DFT results

[PBEsol on r2SCAN geometries] TiN (titanium nitride) (Fm3̄m), Sn_Ti, rich limits from the elemental reference phases or the onset of spontaneous vacancy formation, neglecting secondary compound phases (remark: not checked against measurements): defect formation energy of dissolved Sn, Ti-rich chemical potentials, bulk Sn reference = 5.82 eV, defect formation energy of dissolved Sn, N-rich chemical potentials, bulk Sn reference = 3.28 eV
[r²SCAN] additional silicon atom in the amorphous Ta₄₀W₃₅Si₂₅ matrix, initially placed in the largest voids and relaxed, averaged over sites (remark: not checked against measurements; a learned potential made the glass; the glass settled further at some sites): incorporation energy with respect to bulk Si = 0.07 eV
[DD-PBE0 on r2SCAN geometries] single Fe atom inserted into an amorphous SiCN:H network with 39 at.% H, net charge 0, mean of per-cell minimum-energy sites (remark: not checked against measurements; the glass is a bond-switching model): insertion energy relative to an isolated Fe atom = -1.97 eV
[optB86b-vdW on r2SCAN geometries] W₂C (tungsten carbide) (P3̄1m), Mg_W (remark: not checked against measurements): solution energy of Mg relative to bulk Mg and bulk W = 0.19 eV
[r2SCAN+rVV10 on r2SCAN geometries] additional nickel atom in the amorphous GeSe matrix, q = +3, EF = Eg/2 above the VBM, average of the lowest-energy sites of all cells (remark: not checked against measurements; a learned potential made the glass; charge or spin leaves the guest in some cells): incorporation energy with respect to bulk Ni = 0.81 eV, insertion energy relative to an isolated Ni atom = -4.04 eV
[r²SCAN] CoSi (cobalt silicide) (P2₁3), hydrogen trapped by the silicon vacancy, H adjacent to 3 Co, relative to the defect-free crystal and gas-phase H₂, pure Si as reservoir for the removed Si (remark: not checked against measurements): solution energy without ZPE correction = 2.23 eV, heat of solution with zero-point correction = 2.29 eV
[rev-vdW-DF2 on r2SCAN+rVV10 geometries] amorphous hydrogenated silicon-rich nitride (SiN:H) with 13 atomic percent hydrogen (simulation cell Si₅₂N₅₆H₁₆), one triplet O2 molecule, lowest-energy site in one cell, centered 2.16 Å from the nearest atom of the pristine glass, shortest contact O–H 2.08 Å (remark: not checked against measurements; the glass is a bond-switching model; the search can miss sites where the gas takes an electron or reacts): incorporation energy relative to the isolated gas species (negative if bound) = -0.03 eV
[optB86b-vdW on r2SCAN geometries] NbB2 (P6/mmm), interstitial Si (remark: not checked against measurements; it pushes an atom of B off its site): heat of solution of Si from bulk silicon = 7.55 eV
[r²SCAN] an extra B atom in amorphous Ru70Ta30, relaxed from the largest voids, mean over sites (remark: not checked against measurements; a learned potential made the glass): incorporation energy with respect to bulk B = -1.00 eV, saddle-point energy of the lowest-barrier hop relative to bulk B = 0.08 eV
[RPBE on r2SCAN geometries] an extra B atom in amorphous TaB2, relaxed from the largest voids, mean over sites (remark: not checked against measurements; a learned potential made the glass): incorporation energy with respect to bulk B = 0.38 eV
[RPBE on r2SCAN geometries] TiSi₂ (titanium silicide) (Cmcm), Co_Ti, rich limits from the elemental reference phases or the onset of spontaneous vacancy formation, neglecting secondary compound phases (remark: not checked against measurements): defect formation energy of dissolved Co, Ti-rich chemical potentials, bulk Co reference = 2.02 eV, defect formation energy of dissolved Co, Si-rich chemical potentials, bulk Co reference = 0.64 eV
[r2SCAN+rVV10 on rescaled r2SCAN geometries] Mo2C (Pbcn), Cl trapped at a vacancy of Mo, Cl next to 3 Mo and 4 C, host C displaced off the lattice sites, including the vacancy's formation, Cl taken from HCl with release of H2, removed Mo referred to the pure element (remark: not checked against measurements): solution energy without ZPE correction = 4.24 eV, ZPE-corrected solution energy (ZPE from r2SCAN) = 4.25 eV
[RPBE on r2SCAN geometries] PtAl₂ intermetallic (Fm3̄m), Re_Pt (remark: not checked against measurements): solution energy of Re relative to bulk Re and bulk Pt = 3.37 eV
[PBEsol on r2SCAN geometries] IrSi (Pnma), Mn on Si's site (remark: not checked against measurements): solution energy of Mn relative to bulk Mn and bulk Si = 2.57 eV
[r2SCAN+rVV10] amorphous TiSi2O6, one N2 molecule, at one cell's lowest site, centred 3.13 Å from the nearest atom of the undisturbed glass, closest contact N to O 3.10 Å (remark: not checked against measurements; a learned potential made the glass): incorporation energy relative to the isolated gas species (negative if bound) = -0.30 eV, ZPE term in the dissolution energy = 0.02 eV
[r²SCAN] NiSi₂ (nickel silicide) (Fm3̄m), Rh_Si, rich limits from the elemental reference phases or the onset of spontaneous vacancy formation, neglecting secondary compound phases (remark: not checked against measurements; may not be converged with the cell's size): defect formation energy of dissolved Rh, Ni-rich chemical potentials, bulk Rh reference = -1.51 eV, defect formation energy of dissolved Rh, Si-rich chemical potentials, bulk Rh reference = -1.34 eV
[PBEsol on r2SCAN geometries] AuAl₂ intermetallic (Fm3̄m), Hf_Al (remark: not checked against measurements): solution energy of Hf relative to bulk Hf and bulk Al = 0.73 eV
[PBEsol on rescaled r2SCAN geometries] VSi₂ (vanadium silicide) (P6₂22), nitrogen trapped by the silicon vacancy, relative to the vacancy-free host, N adjacent to 1 Si and 3 V, NH₃ as N source and H₂ as by-product, pure Si as reservoir for the removed Si (remark: not checked against measurements): solution energy without ZPE correction = 3.81 eV, ZPE-corrected solution energy (ZPE from r2SCAN) = 3.39 eV
[PBEsol on r2SCAN geometries] Ta₂N (tantalum nitride) (P3̄1m), Os_N, most stable of the symmetry-inequivalent sites, chemical-potential limits from the pure elements or the onset of spontaneous vacancies, other compounds neglected (remark: not checked against measurements): defect formation energy of dissolved Os, Ta-rich chemical potentials, bulk Os reference = 5.19 eV, defect formation energy of dissolved Os, N-rich chemical potentials, bulk Os reference = 8.36 eV
[DD-PBE0 on r2SCAN geometries] a-SiOₓ with x = 1.75 and one extra In atom, net charge 0, mean of per-cell minimum-energy sites (remark: not checked against measurements; the glass is a bond-switching model): insertion energy relative to an isolated In atom = -0.08 eV
[r²SCAN] TiAlN₂ (titanium aluminum nitride) (I4₁/amd), Pd_Ti, chemically ordered alloy (remark: not checked against measurements): solution energy of Pd relative to bulk Pd and bulk Ti = 6.14 eV
[r²SCAN] TaN (tantalum nitride) (P6̄2m), Moᵢ (remark: not checked against measurements; may not be converged with the cell's size): heat of solution of Mo from bulk molybdenum = 9.65 eV
[PBEsol on r2SCAN geometries] Ta₂AlC (tantalum aluminum carbide) (P6₃/mmc), Sb_Al (remark: not checked against measurements): solution energy of Sb relative to bulk Sb and bulk Al = 0.73 eV
[r²SCAN] CoSi₂ (cobalt silicide) (Fm3̄m), K_Co, rich limits from the elemental reference phases or the onset of spontaneous vacancy formation, neglecting secondary compound phases (remark: not checked against measurements): defect formation energy of dissolved K, Co-rich chemical potentials, bulk K reference = 6.51 eV, defect formation energy of dissolved K, Si-rich chemical potentials, bulk K reference = 5.28 eV